Zr4In2N(110) surface (I41/amd), 7.8 Å thick film by r²SCAN => specific surface energy 1.9 J m⁻²